Calculated properties

At the HSE level, CoPdNi3 (010) [Cm] (slab thickness = 3.8 Å) (remark: doubtful: the cells may be in different spin or electronic states, so their differences needn't come from the stated change) shows a net magnetization of 0.98 Bohr magnetons per atom.
At the r²SCAN level, Sr substituting for Ba in BaMg5Al2 [Immm] (12.5% Sr) shows a unit cell dimension a of 4.577 angstrom, a b of 8.341 angstrom, a c-axis lattice parameter of 10.96 angstrom, a mean distance between the dopant and its 4 nearest neighbours of 3.513 angstrom and a ΔV_atom/V_atom of -0.354 %.
At the r²SCAN level, Ga2Al2PSb3 [Cm] shows a volume per atom of 27.0 Å3/atom.
According to r2SCAN+D3(BJ)-ATM, S substituting for Cl in CsMgTlCl6 [P312] (1 in 18) has a computed largest energy gap near the Fermi level of 3.087 eV and a computed E_LUMO − E_HOMO of 1.267 eV.
According to GGA-PBEsol, BaSrTi2Sn4O12 [I4mm] has a ΔE_f of -2.32 eV atom⁻¹.
At the GGA-PBEsol level, Ga-site Al in MnRh2Ga [P4/mmm] (substituted fraction x = 1/8) shows a substitutional energy of -0.64 eV.
At the HSE12s level, a thin film exposing the (10-10) face of Ta2W9Mo (t_film ≈ 8 Å, surface ∥ parent {211}_cubic, outermost W → Nb) shows a computed band gap E_g of 0.00 eV.
At the GGA-PBEsol level, Hg substituting for Al (site 1 of 2) in Ga3Al2N4P [Cm] (1 in 6) (remark: doubtful) shows a cell spin magnetic moment of 0.332 μ_B and a largest local magnetic moment (spin contribution) of 0.062 μ_B.
At the r²SCAN level, YSeO3F [P2_1/c] shows a computed min. direct gap of 4.994 eV.
At the vdW-DF-C09 level, B substituting for C (site 6 of 8) in TiSi7C8 [Cm] (1 in 16) shows a cell spin magnetic moment of 1 μ_B and a largest local magnetic moment (spin contribution) of 0.322 μ_B.
According to optB88-vdW, substitutional Zn in fcc Rh (substituted fraction x = 1/27) has a near-Fermi-level density of states (DOS, window half-width ≈ 0.4 eV) of 1.441 states/eV per atom.
Experimentally, bulk CuInS2 (chalcopyrite, I-42d) has a band gap of 1.5 eV (298 K). According to HSE, CuInS2 (11-20) [R3m] (slab thickness = 9.7 Å) has a computed min. direct gap of 0.975 eV.